An O atom (bonded to 2 In and 2 Ga; 2.74 Å from the defect) at interstitial H (charge -1; as H on metal; nearest metals In at 1.8 Å, Ga at 2.3 Å, Ga at 2.5 Å, In at 3.0 Å and In at 3.1 Å) in amorphous In-Ga oxide (In:Ga = 1:2) was studied in r²SCAN (remark: not checked against measurements; a learned potential made the glass; usually not the lowest form at this charge; without the cell's charged background, about 0.2 eV higher per unit of positive charge; with the core hole its sign may differ), where its initial-state chemical shift of the O 1s binding energy from its mean in the defect-free film equals 0.27 eV and its initial-state O 1s core-level shift (CLS) from the same atom's binding energy in the pristine structure equals -0.06 eV.

a Ga-site vacancy with H added, near the interface of pseudomorphic Al₀.₂₅Ga₀.₇₅N on GaN(0001) (4.2 Å into the Al0.25Ga0.75N from interface 1, the Ga face, (0001), of GaN against Al0.25Ga0.75N) was studied in r²SCAN (remark: one site in one model; one charge is only metastable; the defect moves or rebonds away from this site; a broken-symmetry spin state; the same calculation in HSE06 missed its lab check), where its Et − Ev (+4/+1), GaN equals -0.17 eV and its Et − Ev (+2/+1), GaN equals -1.18 eV.

Mg-doped polar orthorhombic (Pca2_1) ZrO₂ with Mg on 3.12% of cation sites, compensating vacancies on 1.56% and uncompensated vacancies on 1.56% of the O sites (stress-free, one quasi-random Zr31MgO62 cell, uniform polarization reversal with oxygen crossing the cation planes, through Pbcm) was studied in GGA-PBEsol (remark: the same calculation in r2SCAN+rVV10 missed its lab check; real films switch at far lower fields), where its intrinsic Ec from the steepest slope of the path (forward) equals 13.6 MV/cm and its ideal coercive field from the steepest point of the switching energy profile, backward equals 13.2 MV/cm.

Within rev-vdW-DF2, solid Ag3(C10H10F7N2)3 (C10H10F7N2 has SMILES CC(C)(C)c1cc(C(F)(F)C(F)(F)C(F)(F)F)n[n-]1) (molecular crystal, space group P21/c, 4 formula units per primitive cell, an ordered model of a disordered crystal) is found to have a D_calc of 1.986 g cm⁻³ and a unit cell dimension along the unique axis of 30.641 Å.

Within r²SCAN, the Zn_Si–Coᵢ complex in diamond cubic Si (space group Fd-3m, #227) (in its lowest form at each charge) (remark: the spin is unsure) is found to have a defect relaxation volume for q = 0 of 2.5 Å3, a minimum dE_f/dε over defect orientations for biaxial tensile strain in the (001) plane, charge state 0 of -52 meV/%, a biaxial strain coefficient of the defect formation energy ((001) plane, tensile positive), highest value over all orientations, charge state 0 of -3 meV/%, a strain derivative of the defect formation energy for uniaxial stress along [110] (tensile strain positive), charge state 0, minimum over defect orientations of -37 meV/% and a highest slope of formation energy vs. tensile strain among defect orientations, uniaxial stress along [110], charge 0 of 34 meV/%.

Within HSE, gallium on the aluminum site near the interface of a-Al₂O₃ on a-In₃GaZn₂O₈ (0.5 Å into the amorphous Al2O3 from interface 1, at a site bonded to 4 O, Fermi level at the VBM of amorphous In3GaZn2O8, against α-Ga and fcc Al) (remark: one site in one model; a hybrid's energy for a metal is a doubtful reference; not checked against measurements) is found to have a defect formation energy in charge state 0 of 2.93 eV.

an O vacancy near the interface of monoclinic ZrO2(001) on amorphous SiO2 (6.2 Å into the amorphous SiO2 from interface 2, at a site bonded to 2 Si, Fermi level at the VBM of monoclinic ZrO2, against O2 molecules) was studied in r²SCAN (remark: one site in one model; includes a wider rearrangement of the stack; not checked against measurements), where its defect formation energy in charge state +1 equals 4.18 eV.

Within HSE06 on r²SCAN geometries, an In atom (bonded to 6 O; 2.69 Å from the defect) at interstitial H (charge +1; as a hydroxyl; nearest metals In at 2.6 Å, In at 2.7 Å, In at 2.8 Å, In at 2.9 Å and In at 3.0 Å) in amorphous In-Zn-O with In:Zn = 2:1 (remark: such values missed their lab check, which had only other elements; a learned potential made the glass) is found to have a QCC C_Q for In-115 of 144 MHz.

Within r²SCAN, PtAl₂ (space group Fm-3m, #225) (fluorite-type structure, in biaxial tension in (111), equal strains in the plane, free along its normal) (remark: not checked against measurements; approximate; only a few wavevectors were tested) is found to have a soft-phonon-limited theoretical strength (true stress) of 13.5 GPa and an in-plane equibiaxial strain ΔL/L0 at which the lattice first becomes unstable of 7.1 %.

The Mo_Zr defect in monoclinic ZrO₂ (space group P2₁/c, #14) (in its lowest form at each charge) was studied in r²SCAN (remark: the supercell may bias an open shell's anisotropy; not checked against measurements), where its dΔE_f/dε for (001) in-plane biaxial strain (positive in tension), q = +1, εF = 0 at the VBM equals 122 meV/% and its dE_f/dε (uniaxial stress ∥ [100], tensile ε > 0, q = +1, EF = E_VBM) equals 63 meV/%.

Within PBEsol ΔSCF on r²SCAN+rVV10 geometries, an N atom (in a molecule with no bond to the surface; bonded to H, N and C; accepting an H bond from O) of intact adsorbed tBuNHNH2 on α-cristobalite SiO2(101) with 4.9 single silanols per nm² (coverage 0.61 per nm²) (remark: its lab check passed, but had no case like this) is found to have an EB(N 1s) (adsorbate-free surface E_vac = 0, calibrated to one experimental line) of 406.15 eV.

interstitial hydrogen in amorphous indium tin oxide (In:Sn = 9:1) (charge -1, as a hydroxyl whose O is bonded to In at 2.16 Å, In at 2.24 Å, In at 2.36 Å, with the next O 1.96 Å from H) was studied in r²SCAN (remark: a learned potential made the glass; this method's wavenumbers just missed their lab check), where its harmonic vibrational frequency of the O-H stretch equals 3458 1/cm, its O-H bond length equals 0.979 Å and its net Bader charge of H equals 0.60 e.